{"formula": "Sr2PbSiCl2", "sg": "C2/c", "xc": "r²SCAN+SOC", "remark": "doubtful: it includes the strain energy of another functional's geometry", "heat of formation [eV atom⁻¹]": -1.4}
{"formula": "Ta2Nb3WC4", "sg": "Pm", "xc": "r²SCAN", "heat of formation [eV atom⁻¹]": -0.6}
{"formula": "LiAlSi", "sg": "F-43m", "xc": "AM05", "heat of formation [eV atom⁻¹]": -0.2}
{"formula": "MgLa2SnO6", "sg": "R-3", "xc": "HSE", "heat of formation [eV atom⁻¹]": -2.9}
{"formula": "Cs2SrPbCl6", "sg": "Fm-3m", "xc": "r²SCAN", "heat of formation [eV atom⁻¹]": -2.2}
{"formula": "BaMgAu2Si2", "sg": "P-3m1", "xc": "MACE-MPA-0 (machine-learned potential)", "heat of formation [eV atom⁻¹]": -0.5}
{"formula": "ReGe", "sg": "P213", "xc": "MS1", "heat of formation [eV atom⁻¹]": 0.1}
{"formula": "MgIn3Ga2O8", "sg": "Imm2", "xc": "r²SCAN", "heat of formation [eV atom⁻¹]": -1.9}
{"formula": "Nb6CuAg3", "sg": "Amm2", "xc": "HSE", "heat of formation [eV atom⁻¹]": 0.1}
{"formula": "WOCl3", "sg": "Cmcm", "measured": "WOCl3 (phase not stated): formation enthalpy -694.1 kJ/mol (single crystal)", "xc": "r²SCAN+rVV10", "heat of formation [eV atom⁻¹]": -1.3}
{"formula": "ZnTi2Mo", "sg": "P4/mmm", "xc": "DFT-LDA", "heat of formation [eV atom⁻¹]": -0.2}
{"formula": "Rb2LiIrI4Br2", "sg": "C2/m", "xc": "GGA-PBEsol", "heat of formation [eV atom⁻¹]": -1.1}
{"formula": "Ag2Hg2P2Se7S", "sg": "P1", "xc": "rMS-RPBEl", "remark": "doubtful: it includes the strain energy of another functional's geometry", "heat of formation [eV atom⁻¹]": -0.1}
{"formula": "NbPt2", "sg": "Cmcm", "xc": "HSE", "heat of formation [eV atom⁻¹]": -0.9}
{"formula": "TaW2CN2", "sg": "Amm2", "xc": "BLYP", "remark": "doubtful: it includes the strain energy of another functional's geometry", "heat of formation [eV atom⁻¹]": -0.5}
{"formula": "K4H4TeS3", "sg": "P1", "xc": "MACE-MPA-0+D3(BJ) (machine-learned potential)", "remark": "doubtful", "heat of formation [eV atom⁻¹]": -0.7}
{"formula": "Sb2SSeTe", "sg": "P21/m", "xc": "PET-OMat-S+D3(BJ) (machine-learned potential)", "heat of formation [eV atom⁻¹]": -0.2}
{"formula": "MgCdRh2N2", "sg": "P4/mmm", "xc": "HSE", "heat of formation [eV atom⁻¹]": 0.1}
{"formula": "Hf2Ir", "sg": "I4/mmm", "xc": "DFT-LDA", "heat of formation [eV atom⁻¹]": -0.7}
{"formula": "AlSbO4", "sg": "P3121", "xc": "r²SCAN", "heat of formation [eV atom⁻¹]": -2.1}
{"formula": "MgPb3S4", "sg": "C2/m", "xc": "GAM", "heat of formation [eV atom⁻¹]": -0.5}
{"formula": "Bi4Se4IBr2Cl", "sg": "Cm", "xc": "HSE06+D3(BJ)", "heat of formation [eV atom⁻¹]": -0.7}
{"formula": "La2NiGa", "sg": "Amm2", "xc": "vdW-DF-cx", "remark": "doubtful: it includes the strain energy of another functional's geometry", "heat of formation [eV atom⁻¹]": -0.4}
{"formula": "AgHg2BSe4", "sg": "I-4", "xc": "DFT-LDA", "heat of formation [eV atom⁻¹]": -0.1}